DFT results

* Al$_2$Mg$_5$Te$_8$ [I$\bar{4}$m2]: the study of doping limits (r²SCAN+rVV10, against HSE06's band edges) p-type doping limit above the VBM 0.73 eV, n-type pinning energy below the CBM 0.44 eV, min(n-type doping limit below CBM, p-type doping limit above VBM) 0.44 eV
* Cu5SbSiS7 [P1, no. 1]: DFT (r2SCAN) volume per atom 19 Å³ per atom
* Sn$_8$Zn$_8$Cu$_{15}$NaOTe$_7$Se$_{24}$ [P1]: HSEsol computed band gap E$_g$ 0.6 eV
* Cd2ZnPSCl [Cc]: DFT (r2SCAN) density ρ 4.30 g/cm3, decomposition energy ΔE$_d$ (compound minus competing phases) 55 meV atom⁻¹, crystal binding energy relative to isolated atoms 2.57 eV/atom
* (112) BeCu$_2$SiS$_4$ surface [I$\bar{4}$], against: water: r²SCAN+rVV10 (remark: from the mean of two faces 0.9 eV apart; a learned potential puts a cut that couldn't be used 0.11 J/m² lower) depth of the valence band maximum below the vacuum level in semilocal DFT 6.37 eV, electron affinity χ from a semilocal functional 4.26 eV
* AlCd$_2$Mg$_2$LiTe$_6$ [C222]: HSE06+D3 computed band gap E$_g$ 2.7 eV
* Cu2HgSnTe4 [Pnma], no spin: r²SCAN+rVV10 volume per atom 30 Å³ per atom
* Si39C41 [Pm], (001) surface: DFT (r2SCAN) (remark: may be polar) specific surface energy 3.7 J/m^2
* Al$_3$GaCuLi$_3$Ge$_8$N$_{16}$ [P1]: DFT (r2SCAN) B$_0$ 171 GPa
* CaSnO3 [Pnma], (121) surface: DFT (r2SCAN) specific surface energy 1.4 J/m^2
* Pt$_6$HfHo [P4/mmm]: DFT (r2SCAN) formation enthalpy -1.2 eV/atom
* Ba2FeO4 [I4/mmm]: DFT (r2SCAN) density ρ 6.28 g/cm3, decomposition energy ΔE$_d$ (compound minus competing phases) 15 meV atom⁻¹, crystal binding energy relative to isolated atoms 5.31 eV/atom, density of states at the Fermi energy 0.11 per eV per atom